Computed values

Compound; Symmetry; observed; Theory; Remark; Energy of formation [eV per atom]
TiIr2Cu; No. 123; -; DFT-r2SCAN; -; -0.6
Ta5NbSi4; P4/m; -; PET-OMat-S (machine-learned potential); -; -0.6
SrRuGa3; I4mm; -; DFT-r2SCAN; -; -0.4
TlInCl4Br2; No. 1; -; DFT (LDA); doubtful: it includes the strain energy of another functional's geometry; -1.0
Pt2CuZn; No. 47; -; WC; -; -0.4
Li2BaSiO4; I-42m; -; RPA@r2SCAN; -; -2.9
Ta2Ag; No. 139; -; DFT-PBEsol; -; 0.1
Ca4ZnCdAs4; No. 8; -; DFT-r2SCAN; -; -1.1
V4GaC2As; No. 187; -; PET-OMAD-S (machine-learned potential); -; -0.6
BeLi2Br4; No. 121; -; DFT-PBEsol; -; -1.4
LaPtZn2; No. 160; -; DFT-PBEsol; -; -0.6
WTiSi2C4; P3m1; -; DFT-r2SCAN; -; -0.1
Ba3Zn2As4; No. 12; -; DFT-PBEsol; -; -0.9
Ga2SeTeS; No. 9; -; DFT-PBEsol; -; -0.5
Hf3ZrS8; No. 164; -; DFT-r2SCAN; doubtful: it includes the strain energy of another functional's geometry; -1.8
Cu2HgIn2Se5; No. 8; -; DFT-PBEsol; -; -0.4
BaAg2Sb4; No. 70; -; DFT-HSE06; doubtful: it relaxed to a cell whose proportions differ from the given one's by over 8%; -0.3
Ba4TeSe3; No. 166; -; DFT (LDA); -; -2.0
La3FeRu2Co6; C2/m; -; r2SCAN+rVV10; -; 0.0
Cd2HgZnS4; No. 8; -; WC; -; -0.6
Mn2CrSn; No. 216; -; DFT-HSE06; -; 0.2
α-quartz SiO2; No. 154; formation enthalpy -910.94 kJ/mol, or -3.1471 eV/atom (alpha, 298 K); SCAN+rVV10; -; -3.1
Ti2TaAl; No. 225; -; MACE-MPA-0 (machine-learned potential); -; -0.2
LaScPd2; No. 123; -; DFT-HSE06; doubtful: it includes the strain energy of another functional's geometry; -0.9